Calculated properties

HSE06 run on wurtzite aluminum nitride [#186], -2.4% biaxial (112̄0) strain at constant perpendicular cell length finished: calculated minimum direct band gap = 6.025 eV; vs measured: unstrained AlN (wurtzite, P63mc): band gap = 6.02 eV (298 K)
PBEsol run on SrLa₂ZrO₆ [#148] finished: electron band mass = 0.55 mₑ
r2SCAN+D3(BJ) run on ordered In₀.₇₅Ga₀.₂₅Se₀.₅S₀.₅ [#8], external pressure of 3 GPa finished: cell length a = 11.41 Å, lattice parameter b = 3.895 Å, unit cell dimension c = 8.573 Å, ρ = 5.939 g/cm³, average distance from each atom to its closest neighbor = 2.510 Å, min. Se–1NN distance = 2.455 Å
DD-PBE0 run on GeO (germanium(II) oxide) [#29] finished: calculated band-gap energy = 3.1 eV
r2SCAN run on AuAlS₂ [#140], constrained to the InAlS₂ lattice finished: calculated band-gap energy = 0.0 eV
SevenNet-l3i5 (machine-learned potential) run on Cs₃Ag₂Br [#123], constrained to the Cs₃Ag₂I lattice finished: min. optical phonon freq. at Γ (imag. as negative) = 10.82 cm⁻¹
PET-OMat-S+D3(BJ) (machine-learned potential) run on Na₃Ag₃SbAs [#160] finished: volume per atom = 23 Å^3/atom
HSE06 run on Li5CuO4 [C2/m], -1.5% biaxial strain in the (100) plane, other dimensions held finished: average distance from each atom to its closest neighbor = 1.869 Å, min. O–1NN distance = 1.830 Å, largest O–ligand distance in the first coordination shell = 1.946 Å